ZrSHBr, neutral missing bromine atom in a sheet, 48-atom cell, from the pure elements | DFT (PBEsol) | formation energy: 3.13 eV
Sr2FeO3 (Immm, no. 71), neutral missing iron atom, 30-atom cell, from the pure elements | r2SCAN meta-GGA (remark: doubtful) | formation energy: 0.15 eV
MgYSn2 (I4/mmm, no. 139), neutral missing magnesium atom, 36-atom cell, from the pure elements | SevenNet-0 (machine-learned potential) (remark: doubtful: it relaxed to a cell whose proportions differ from the given one's by over 8%) | formation energy: 0.40 eV
CePd2Ge2 (I4/mmm, no. 139), neutral missing cerium atom, 25-atom cell, from the pure elements | DFT (PBEsol) | formation energy: 4.21 eV
La2Zn2In (P4/mbm, no. 127), neutral lanthanum-on-indium antisite, 30-atom cell, from the pure elements | PET-OMat-S (machine-learned potential) | formation energy: 1.15 eV
TiNi5Si (P4/mmm, no. 123), neutral missing nickel atom (11-fold site), 28-atom cell, from the pure elements | r2SCAN meta-GGA | formation energy: 1.81 eV
Y2Ir3PtSi4 (P-4m2), neutral Ir vacancy (4-fold site), 30-atom cell, from the pure elements | MACE-MPA-0 (machine-learned potential) | formation energy: 2.18 eV
demicheleite-(I) (BiSI), neutral sulfur self-interstitial, 24-atom cell, from the pure elements | MACE-MPA-0+D3(BJ) (machine-learned potential) | formation energy: 1.03 eV
HfTiInAl (P4mm, no. 99), neutral missing aluminum atom, 32-atom cell, from the pure elements | r2SCAN+SOC (remark: doubtful: it includes the strain energy of another functional's geometry) | formation energy: 3.24 eV
Sn3GeSi (Cm, no. 8), neutral germanium-on-tin antisite (site 5 of 6), 30-atom cell, from the pure elements | r2SCAN meta-GGA | formation energy: 0.08 eV
Bi2Sb2SeTe5 (C2/m, no. 12), neutral antimony-on-tellurium antisite (next to 3 Bi), 40-atom cell, from the pure elements | HSE06+D3(BJ) (remark: doubtful: it includes the strain energy of another functional's geometry) | formation energy: 1.29 eV
AgCu2SbS4 (I-42m, no. 121), neutral missing silver atom, 32-atom cell, from the pure elements | HSE06 hybrid DFT (remark: doubtful: it includes the strain energy of another functional's geometry) | formation energy: 1.19 eV
YScN2 (C2, no. 5), neutral missing nitrogen atom (site 1 of 3), 36-atom cell, from the pure elements | PET-OMat-S+D3(BJ) (machine-learned potential) | formation energy: 3.68 eV
Sr2TiTaO6 (Fm-3m, no. 225), neutral titanium-on-tantalum antisite, 40-atom cell, from the pure elements | r2SCAN+SOC | formation energy: -1.42 eV
Sr4Sn2Bi5 (P-1, no. 2), neutral missing tin atom, 33-atom cell, from the pure elements | DFT-LDA (remark: doubtful: it includes the strain energy of another functional's geometry) | formation energy: 0.93 eV
CsCaP (P4/nmm, no. 129), neutral missing phosphorus atom, 48-atom cell, from the pure elements | AM05 (remark: doubtful: it includes the strain energy of another functional's geometry) | formation energy: 4.38 eV
BaCaTa2O6 (P4/mmm, no. 123), neutral interstitial fluorine, 30-atom cell, from the pure elements | DFT (PBEsol) | formation energy: -1.99 eV
NbWMo14 (P4/mmm, no. 123), neutral niobium-on-molybdenum antisite (site 2 of 5), 32-atom cell, from the pure elements | HSE06 hybrid DFT (remark: doubtful: it includes the strain energy of another functional's geometry) | formation energy: -0.55 eV
PdN2O6, neutral O vacancy (site 1 of 3) in a sheet, 36-atom cell, from the pure elements | r2SCAN meta-GGA | formation energy: 0.75 eV
Pd5Bi2 (P-1, no. 2), neutral missing palladium atom (site 1 of 4), 28-atom cell, Bi-rich | PET-MAD-S 1.6 (machine-learned potential) | formation energy: 0.20 eV
TiWP2 (P-3m1), neutral Ti vacancy, 36-atom cell, from the pure elements | PET-MAD-S 1.6 (machine-learned potential) | formation energy: 3.09 eV
Mg14InSn (P4/mmm, no. 123), neutral missing magnesium atom (site 3 of 5), 32-atom cell, from the pure elements | r2SCAN meta-GGA | formation energy: 0.58 eV
InGa2AlSe4 (P3m1, no. 156), neutral missing gallium atom (site 4 of 4), 48-atom cell, from the pure elements | PET-OMat-S+D3(BJ) (machine-learned potential) | formation energy: 2.19 eV
K3Pt2O4 (Cmcm, no. 63), neutral missing potassium atom (6-fold site), 36-atom cell, from the pure elements | HSE06 hybrid DFT (remark: doubtful: it includes the strain energy of another functional's geometry) | formation energy: 2.66 eV
MgPb3S2Se2 (Pmm2, no. 25), neutral missing lead atom (site 1 of 3), 32-atom cell, from the pure elements | MS-B86bl (remark: doubtful: it includes the strain energy of another functional's geometry) | formation energy: 1.84 eV
Sc2InS4 (I4_1/amd, no. 141), neutral missing indium atom, 28-atom cell, from the pure elements | DFT-LDA (remark: doubtful: it includes the strain energy of another functional's geometry) | formation energy: 0.21 eV
SrLa2AlO (P4/mmm, no. 123), neutral missing lanthanum atom, 30-atom cell, from the pure elements | HSE06 hybrid DFT (remark: doubtful: it includes the strain energy of another functional's geometry) | formation energy: 0.95 eV
orthorhombic BaPbO3, neutral interstitial xenon, 30-atom cell, from the pure elements | PET-OMAD-S (machine-learned potential) | formation energy: 7.00 eV
Ca5Mg (P-62m), neutral Ca vacancy (next to 10 Ca and 2 Mg), 36-atom cell, Mg-rich | DFT (PBEsol) | formation energy: 0.98 eV
HgZnSeTe (R3m), neutral Hg vacancy (next to 3 Se and 1 Te), 32-atom cell, from the pure elements | HSE06 hybrid DFT (remark: doubtful: it includes the strain energy of another functional's geometry) | formation energy: 2.77 eV
HgP2 (P-3m1), neutral Hg vacancy, 27-atom cell, P-rich | PET-MAD-S 1.6 (machine-learned potential) (remark: doubtful: it includes the strain energy of another functional's geometry) | formation energy: 0.23 eV
Cd5ZnS5Se (Cm), neutral Se-on-S antisite (site 4 of 5), 36-atom cell, from the pure elements | DFT (PBEsol) | formation energy: 0.16 eV